formula, system, theory, surface energy σ [J/m²]
tetragonal CaTiO3, (211) surface, r2SCAN, 1.24